Calculated properties

## CaC6 in R-3m
r2SCAN+D3(BJ) results
enthalpy of formation: -0.1 eV/atom

## TiS2 in I41/amd, No. 141, Se-on-S substitution, 1-in-32 replacement
DFT-r2SCAN results
remark: doubtful: the cells may differ in a second way, such as a distortion that only some of them made, so their differences needn't come from the stated change
ΔE_sub: 0.3 eV

## ScSb3Se4Te2 in Pm, No. 6, 2D sheet, 2-layer stack
DFT (LDA) results
remark: doubtful
electron affinity χ: 4.1 eV

## Sc2Ni2GaSi in C2/m
AM05 results
calculated E_gap: 0.0 eV